DFT results

When Zr4CaO8 in #166 is calculated with SevenNet-0 (machine-learned potential) (remark: without LO-TO splitting), the top zone-centre optical mode is 434 1/cm.
We ran DFT (PBEsol) on ordered Mg0.5Cd0.5Te in #160 and found that its conduction-band effective mass is 0.11 mₑ.
When MgGeNP in #156 (+1% uniaxial strain along [11-20]) is calculated with PET-OMAD-S+D3(BJ) (machine-learned potential), the strain energy per atom is 0.670 meV atom⁻¹ and the uniaxial normal stress (compression negative) is 1.379 GPa.
We ran r2SCAN+D3(BJ) on zinc blende magnesium oxide and found that its energy relative to the rock-salt phase is 183.5 meV atom⁻¹.
We ran DFT (PBE) on 8H-silicon carbide (+1.6% biaxial strain in the (0001) plane) and found that its a is 3.150 angstrom, its cell length c is 20.21 angstrom, its ρ is 3.067 g/cm^3, its mean distance to the closest neighbouring atom is 1.905 angstrom, its distance from silicon to the closest atom in its first coordination shell is 1.903 angstrom and its maximum first-shell bond length around silicon is 1.923 angstrom. Experimentally, unstrained SiC (8H1 (ccch stacking), P63mc) has a = 3.079, c = 20.147 Å. Experimentally, unstrained SiC (α (mainly 6H), P63mc) has a density of 3216 kg/m³, or 3.216 g/cm³ (ceramic, hot-pressed, Al-based sintering aid).
When SrBaZr2O6 in I-42m is calculated with rigid-ion Morse (force field) (remark: without LO-TO splitting), the top zone-centre optical mode is 943 1/cm.
When iron in #139 (+2.4% biaxial strain in the (001) plane) is calculated with DFT (PBEsol), the electronic DOS in a window of about ±0.4 eV centered on the Fermi energy is 1.492 states/eV per atom, the maximum zone-centre phonon frequency ω_max of the modelled cell is 219.0 1/cm, the maximum local spin moment is 1.132 μ_B, the strain energy per atom is 19.75 meV atom⁻¹ and the average in-plane stress (σxx + σyy)/2 (tensile > 0) is 11.71 GPa. Experiment gives unstrained Fe (γ (fcc), Fm-3m) an ordered moment of 0.7 μB (for Fe, approximate, metastable γ-Fe at low temperature).
When L11 CuNi is calculated with DFT (PBE), the average vF is 3.525 10⁵ m/s.
We ran SevenNet-0 (machine-learned potential) on V4NiPt2Co in #6 and found that its formation energy per atom is -0.33 eV atom⁻¹.
When thallium hexachlorostannate in #225 is calculated with GLLB-SC, the theoretical lowest direct band-gap energy E_dir is 4.575 eV.
We ran MACE-MPA-0 (machine-learned potential) on In5AlN6 in Pmm2 and found that its lowest q = 0 optical phonon frequency ν_opt (minus sign if imaginary) is 63.92 1/cm.
When ordered Sn0.8Ge0.2S0.6Te0.4 in #8 is calculated with PET-MAD-S 1.6 (machine-learned potential) (remark: doubtful: it relaxed to a cell whose proportions differ from the given one's by over 8%; without LO-TO splitting), the top zone-centre optical mode is 241 1/cm.